DFT results

According to HSE06, a neutral C monovacancy in C1 Hf2 Sb1 (No. 194) (supercell of 32 atoms) has a near-Fermi-level density of states (DOS, window half-width ≈ 0.4 eV) of 0.391 states/eV per atom.

According to PBEsol, Al1 Ca4 Sc4 Zn15 (No. 160) (remark: doubtful: the average over energy may be far from the value at the Fermi level itself, and can even change the other way) has a near-Fermi-level density of states (DOS, window half-width ≈ 0.4 eV) of 0.565 states/eV per atom.

At the SOGGA level, neutral In on the Ag site (10-fold site) in Ag12 In6 Sn1 (No. 148) (supercell of 38 atoms) shows a near-Fermi-level density of states (DOS, window half-width ≈ 0.4 eV) of 0.296 states/eV per atom.

At the r2SCAN+D3(BJ) level, In substituting for Sn (site 2 of 3) in Pd5Sn7 (I4mm) (1 in 21) shows a near-Fermi-level density of states (DOS, window half-width ≈ 0.4 eV) of 0.335 states/eV per atom.

According to HSEsol, Bi substituting for Sb in Mg8LaSb6 (R-3) (1 in 12) has a near-Fermi-level density of states (DOS, window half-width ≈ 0.4 eV) of 0.182 states/eV per atom.

At the PBEsol level, substitutional Sn on the In site in In1 Ir8 La3 (No. 160) (site fraction 1/4) shows a near-Fermi-level density of states (DOS, window half-width ≈ 0.4 eV) of 0.937 states/eV per atom.

At the HISS level, Pd3Bi (Pmma) shows a near-Fermi-level density of states (DOS, window half-width ≈ 0.4 eV) of 0.339 states/eV per atom.

According to rMGGAC, Ba1 Ca1 Mg1 (No. 107) has a near-Fermi-level density of states (DOS, window half-width ≈ 0.4 eV) of 1.011 states/eV per atom.

According to WC, Al1 Ga4 Y1 (No. 51) has a near-Fermi-level density of states (DOS, window half-width ≈ 0.4 eV) of 0.359 states/eV per atom.

At the PBEsol level, a neutral Ir monovacancy (site 2 of 3) in Ge4 Ir5 Sr2 (No. 69) (supercell of 33 atoms) shows a near-Fermi-level density of states (DOS, window half-width ≈ 0.4 eV) of 0.406 states/eV per atom.

At the optB88-vdW level, neutral Mg on the Sn site in Ag3 Mg4 Sn1 (No. 166) (supercell of 32 atoms) shows a near-Fermi-level density of states (DOS, window half-width ≈ 0.4 eV) of 0.292 states/eV per atom.

At the HSE06 level, P substituting for N in Ba8AuN2 (P-1) (1 in 6) shows a near-Fermi-level density of states (DOS, window half-width ≈ 0.4 eV) of 0.742 states/eV per atom.

At the PBEsol level, a neutral In monovacancy (site 1 of 2) in ordered Zr3In0.75Ga0.25 (No. 123) (supercell of 32 atoms) shows a near-Fermi-level density of states (DOS, window half-width ≈ 0.4 eV) of 0.979 states/eV per atom.

At the PBEsol level, a neutral Mo vacancy (site 3 of 5) in WMo14Al (P4/mmm) (32-atom cell) shows a near-Fermi-level density of states (DOS, window half-width ≈ 0.4 eV) of 0.715 states/eV per atom.

At the rVV10 level, As substituting for S (next to 1 Mo and 2 Nb) in Nb2MoVS8 (Pmm2) (12.5% As) shows a near-Fermi-level density of states (DOS, window half-width ≈ 0.4 eV) of 0.554 states/eV per atom, a spin polarization P close to the Fermi level of -12.70 %, a total magnetic moment per cell of 1.651 μB and a max. atomic spin moment m_s of 0.943 μB.

According to rVV10, a neutral Sc monovacancy (15-fold site) in Sc5 Si3 (No. 193) (supercell of 32 atoms) has a near-Fermi-level density of states (DOS, window half-width ≈ 0.4 eV) of 0.752 states/eV per atom.

At the LDA level, A15 Ta3Au (No. 223) shows a near-Fermi-level density of states (DOS, window half-width ≈ 0.4 eV) of 1.086 states/eV per atom.

At the r2SCAN level, substitutional Na on the Ta site in Mo1 N1 Ta1 (No. 129) (site fraction 1/8) shows a near-Fermi-level density of states (DOS, window half-width ≈ 0.4 eV) of 0.293 states/eV per atom.

According to LDA, a neutral Zn vacancy in Mg2Rh2Zn (P4/mbm) (40-atom cell) has a near-Fermi-level density of states (DOS, window half-width ≈ 0.4 eV) of 0.612 states/eV per atom.

At the optB88-vdW level, ordered Hf3In0.5Al0.5 (No. 123) shows a near-Fermi-level density of states (DOS, window half-width ≈ 0.4 eV) of 0.836 states/eV per atom.

According to r2SCAN, a neutral O monovacancy (next to 2 Bi) in Ba3 Bi2 Fe1 O9 (No. 164) (supercell of 30 atoms) has a near-Fermi-level density of states (DOS, window half-width ≈ 0.4 eV) of 0.106 states/eV per atom, a spin polarization P close to the Fermi level of 35.57 %, a total magnetic moment per cell of 8.049 μB and a max. atomic spin moment m_s of 3.537 μB.

At the HSE06 level, substitutional Zn on the Au site in yuanjiangite (AuSn) (site fraction 1/16) shows a near-Fermi-level density of states (DOS, window half-width ≈ 0.4 eV) of 0.290 states/eV per atom.

At the PBEsol level, substitutional N on the C site (site 2 of 2) in C3 W4 (No. 139) (site fraction 1/15) shows a near-Fermi-level density of states (DOS, window half-width ≈ 0.4 eV) of 0.397 states/eV per atom.

At the r2SCAN level, substitutional O on the N site (site 2 of 4) in Mo3 N4 Ta2 W1 (No. 99) (site fraction 1/16) shows a near-Fermi-level density of states (DOS, window half-width ≈ 0.4 eV) of 0.310 states/eV per atom.